Computed values

An O atom (bonded to 1 Ga and 2 Zn; 3.86 Å from the defect) at interstitial H (charge +1; as a hydroxyl; nearest metals Zn at 2.4 Å, Zn at 2.6 Å, Zn at 2.6 Å, Zn at 3.0 Å and Ga at 3.0 Å) in a-Ga-Zn-O (cation ratio Ga:Zn = 1:5) was studied in LAK on r²SCAN geometries (remark: such values missed their lab check; a learned potential made the glass), where its ¹⁷O NMR quadrupolar coupling parameter C_Q equals 4.66 MHz.
Within r²SCAN, an O atom (bonded to 1 In, 1 Ga and 1 Zn; 3.63 Å from the defect) at interstitial H (charge +1; as a hydroxyl; nearest metals Ga at 2.4 Å, Zn at 2.6 Å, Ga at 3.2 Å, In at 3.2 Å and Ga at 3.4 Å) in amorphous InGaZnO4 with a low mass density of 4.75 g cm⁻³ (remark: such values missed their lab check; a learned potential made the glass; includes a lasting rearrangement of the glass) is found to have a ¹⁷O NMR quadrupolar coupling parameter C_Q of -2.85 MHz and an electric field gradient asymmetry parameter of 0.73.
An O atom (bonded to 3 Ga; 3.40 Å from the defect) at an O vacancy (charge 0; the missing O was bonded to 2 Ga and 1 Zn; nearest metals Ga at 1.6 Å, Ga at 1.8 Å, Zn at 2.5 Å, Ga at 3.0 Å and Ga at 3.3 Å) in a-Ga-Zn-O (cation ratio Ga:Zn = 5:1) was studied in HSE06 on r²SCAN geometries (remark: such values missed their lab check; a learned potential made the glass), where its ¹⁷O NMR quadrupolar coupling parameter C_Q equals 5.78 MHz.
Within r²SCAN with semicore states, an O atom (bonded to 2 In and 1 Ga at 1.82 to 2.04 Å) in non-crystalline In–Ga–Zn oxide with [In]:[Ga]:[Zn] = 3:1:2 (undefected host, quenched structure no. 3) (remark: such values missed their lab check; a learned potential made the glass) is found to have a ¹⁷O NMR quadrupolar coupling parameter C_Q of 5.51 MHz.
Within LAK on r²SCAN geometries, an O atom (bonded to 1 Ga and 3 Zn; 3.60 Å from the defect) at interstitial H (charge -1; as H on metal; nearest metals Zn at 1.6 Å, Zn at 1.8 Å, Ga at 2.8 Å, Ga at 2.9 Å and Ga at 3.1 Å) in a-Ga-Zn-O (cation ratio Ga:Zn = 1:2) (remark: such values missed their lab check; a learned potential made the glass; usually not the lowest form at this charge) is found to have a ¹⁷O NMR quadrupolar coupling parameter C_Q of 3.03 MHz.
An O atom (bonded to 3 In and 1 Zn; 2.96 Å from the defect) at interstitial H (charge -1; as H on metal; nearest metals In at 1.9 Å, In at 2.0 Å, Zn at 3.1 Å, Zn at 3.3 Å and Zn at 3.5 Å) in non-crystalline In–Ga–Zn oxide with [In]:[Ga]:[Zn] = 2:1:2 was studied in r²SCAN (remark: such values missed their lab check; a learned potential made the glass; usually not the lowest form at this charge; includes a lasting rearrangement of the glass; the sign means little, as η is near 1), where its ¹⁷O NMR quadrupolar coupling parameter C_Q equals 2.91 MHz and its electric field gradient asymmetry parameter equals 0.92.
An O atom (bonded to 3 In and 1 Zn; 3.67 Å from the defect) at interstitial H (charge +1; as a hydroxyl; nearest metals Zn at 2.3 Å, In at 2.6 Å, In at 2.7 Å, In at 2.8 Å and In at 2.9 Å) in non-crystalline In–Ga–Zn oxide with [In]:[Ga]:[Zn] = 5:1:3 was studied in r²SCAN (remark: such values missed their lab check; a learned potential made the glass), where its ¹⁷O NMR quadrupolar coupling parameter C_Q equals 3.89 MHz and its electric field gradient asymmetry parameter equals 0.13.
An O atom (bonded to 2 In and 1 Zn at 1.95 to 2.16 Å) in amorphous In-Ga-Zn oxide (In:Ga:Zn = 3:2:1) (defect-free, quenched sample 2) was studied in HSE06 on r²SCAN geometries (remark: such values missed their lab check; a learned potential made the glass), where its ¹⁷O NMR quadrupolar coupling parameter C_Q equals 3.27 MHz.